Calculated properties

Crystal, Space group, Theory, Result
Cs3Ca2HgF9, P-3m1, r2SCAN, r2SCAN gap without SOC 4.41 eV
Mg2RhIn3, #51, r2SCAN, V/N 21.0 Å^3/atom
FeN2Se2, #12, r2SCAN+rVV10, N(EF) 0.16 per eV per atom
MgRh4Si6, #121, r2SCAN, free-carrier plasma energy without interband screening 3.16 eV; unscreened plasma energy (minimum over polarisation directions) 1.81 eV; lowest volume plasmon energy Ep 20.46 eV; solar absorptivity of the opaque material 56 %; daylight transmittance of a 10 nm film 34 %; hyperbolic bandwidth 0.00 eV
ZrO2, #85, r2SCAN shifted to the HSE06 gap, photon energy at which the direct absorption coefficient reaches 1 μm⁻¹ 5.35 eV; calculated offset of the absorption onset above the band gap 0.33 eV; photon energy at which the direct absorption coefficient reaches 10 μm⁻¹ 5.78 eV; absorption coefficient at 589 nm from direct transitions 0.00 per μm; η_max of an ideal 0.5 μm thick solar cell (direct transitions only) 0.0 %
FeNiPd, #107, r2SCAN, EFG tensor eigenvalue Vzz for Fe 2.55 ×10²¹ V/m²; EFG asymmetry parameter η at the Fe site 0.00; EFG tensor eigenvalue Vzz for Ni 0.07 ×10²¹ V/m²; EFG asymmetry parameter η at the Ni site 0.00; abs(CQ) for Ni 0.259 MHz; highest nuclear quadrupole resonance frequency of nickel 0.130 MHz
YCu6Si2, P4/mmm, r2SCAN, EFG tensor eigenvalue Vzz for Si 2.06 ×10²¹ V/m²; EFG asymmetry parameter η at the Si site 0.00
LaRh2Al9, I41/amd, r2SCAN, "plasma energy ħω_p 2.27 eV; square root of the mean-square Fermi velocity 2.93 ×10⁵ m/s; ρ0 × λ 31.2 ×10⁻¹⁶ Ω m²; smallest principal plasma frequency 1.75 eV; ωp,max 3.04 eV; product of resistivity and electron mean free path along the most favourable axis 18.8 ×10⁻¹⁶ Ω m²"
SrLaPd2Sb2, #164, r2SCAN+rVV10, abs(CQ) for La 3.50 MHz; highest nuclear quadrupole resonance frequency of lanthanum 0.749 MHz; EFG tensor eigenvalue Vzz for Pd 7.77 ×10²¹ V/m²; EFG asymmetry parameter η at the Pd site 0.00; abs(CQ) for Pd 124 MHz; highest nuclear quadrupole resonance frequency of palladium 37.2 MHz
Hf3Ni2Pd2As4, Pm, r2SCAN, 46 component of the elastic stiffness tensor in Voigt notation 2.8 GPa
Y3Ni3Al8, #12, r2SCAN, imaginary part of the interband dielectric function at 3 eV 17; imaginary part of the interband dielectric function at 5 eV 8.5
La3CoSb, Pm-3m, r2SCAN+rVV10, ε′(633 nm) 4.3; imaginary part of the relative permittivity at 633 nm 11